Simulation summary

Within optB86b-vdW, (NH4)2BiTeF3 (space group P3m1, trigonal) is found to have a volume of 13.1 Å³ per atom.
LiCuO2 (space group R-3m) was studied in r²SCAN+U+rVV10, where its net magnetic moment equals 0.00 μB per atom.
Within DFT-r2SCAN, the (013) surface of TaNiGe (space group Pnma) (no spin) is found to have a surface energy of 2.20 J/m².
Within Boltzmann equation in the hybrid HSE06, Bi5V3O15 (space group P1, triclinic) (temperature: 300) is found to have a mean lattice thermal conductivity at 300 K by the Boltzmann equation in HSE06 of 1.06 W/(m K), a lattice thermal conductivity in its worst direction at 300 K by the Boltzmann equation in HSE06 of 0.81 W/(m K), a ratio of the best direction's lattice thermal conductivity to the worst's at 300 K by the Boltzmann equation in HSE06 of 1.76, a mean width of the phonons, as a share of their frequency, in HSE06 at 300 K of 4.6 % and a share of the lattice thermal conductivity that is tunnelling between modes in HSE06 at 300 K of 44 %.
Mn2Al (space group I4/mmm, tetragonal) was studied in DFT-r2SCAN, where its ratio of the second-greatest to the greatest of the three principal plasma energies equals 0.49, its share of sunlight that a flat surface absorbs equals 45 %, its transmittance of daylight through a film 10 nm thick equals 24 %, its plasmonic quality −ε1/ε2 at 633 nm equals 0.00, its reflectance at 633 nm equals 52 % and its contrast of the reflectance between polarisations at 633 nm equals 4 points.
Within DFT-r2SCAN, gallium monoxide (GaO) (space group Imm2, orthorhombic) is found to have a formation energy of -1.73 eV per atom.
Within DFT-r2SCAN, Sc3Mg7N2 (space group P6_3/mmc, hexagonal) is found to have a formation energy of -0.74 eV per atom.
CsSr2I5 (space group I4/mcm, tetragonal) was studied in Boltzmann equation in r²SCAN, where its mean width of the phonons, as a share of their frequency, at 300 K by the Boltzmann equation in r2SCAN equals 8.44 %.
Ti6SiN4 (space group Cmcm, orthorhombic) was studied in r²SCAN with the coupling to phonons, where its Sommerfeld coefficient γ in r2SCAN equals 20.08 mJ/(mol K²).
Within r²SCAN+U, YCrGeO5 (space group Pbam, orthorhombic) is found to have a density of 5.52 g/cm³ and an energy above competing phases of -8 meV/atom.
Within r²SCAN+rVV10, Sr3Ag8TiNb3O13 (space group P4/n, tetragonal) is found to have a computed band gap of 0.00 eV.
La3Sm9Sc7Ga9Al3SbO48 (space group R3, rhombohedral) was studied in DFT-r2SCAN, where its volume equals 12.8 Å³ per atom.
Within DFT-r2SCAN, Sc3HfN4 (space group Cmmm, orthorhombic) is found to have a root-mean-square Fermi velocity of 8.80 10⁵ m/s, a plasma frequency along a of 5.23 eV, a plasma frequency along b of 5.02 eV and a plasma frequency along c of 5.22 eV.
ZrTiRu2Rh2Al2 (space group I-42d, tetragonal) was studied in DFT-r2SCAN, where its free path beyond which half of the heat is carried at 300 K by the Boltzmann equation in r2SCAN equals 62.1 nm and its share of the heat-carrying phonons' scattering that is by four-phonon collisions at 300 K by the Boltzmann equation in r2SCAN equals 2.0 %.
Ba4YBi2SbO12 (space group P4/mmm) was studied in DFT-r2SCAN, where its density equals 7.18 g/cm³, its energy above competing phases equals 23 meV/atom and its cohesive energy equals 5.12 eV/atom.
Within r²SCAN+rVV10, CsTl3Sn4S6 (space group R3, rhombohedral) is found to have a net magnetic moment of 0.00 μB per atom.